## MnTaGaC in P-3m1
SCAN results
density of states within about 0.2 eV of the Fermi level: 0.340 states/eV per atom
spin polarisation near the Fermi level: -38.07 %
largest spin moment on one atom: 2.598 μB

## tetragonal Cu2In2Pd2TiZr in P-4m2, #115
SG4 results
density of states within about 0.2 eV of the Fermi level: 0.463 states/eV per atom

## ReGa in P213
r²SCAN+SOC results
density of states within about 0.2 eV of the Fermi level: 0.751 states/eV per atom

## hexagonal Ga2LaNi4Zr in P-6m2, #187
PBEsol results
density of states within about 0.2 eV of the Fermi level: 0.744 states/eV per atom
shear modulus (Hill average): 38.55 GPa
Young's modulus (Hill average): 104.3 GPa
elastic constant C11: 200.8 GPa
elastic constant C12: 113.5 GPa
elastic constant C13: 78.48 GPa